Formula	Symmetry	Case	Theory	Largest lasting moment of a d shell in the paramagnet [μB]	Largest instantaneous moment of a d shell [μB]	Mass enhancement of the quasiparticles
B2 HfCo	Pm-3m	at the lattice parameters of CoIn	PBEsol+DMFT	0.414	1.468	1.597